According to HSE06 ΔSCF on r²SCAN+rVV10 geometries, a C atom (in C2H6Al; bonded to 3 H and Al; one of 2 alike) of the adsorbed product of the step N-H* + AlMe3 → N-AlMe2* + CH4 on (10-10) surface of AlN with one NH₂ group bound to each outermost aluminum atom and one hydrogen atom to each outermost nitrogen atom (θ = 1.08 nm⁻²) (remark: its lab check passed, but had no case like this; the product may have lower forms) has a core-level C 1s binding energy (from the vacuum level of the adsorbate-free surface, calibrated to one measured line) of 287.78 eV.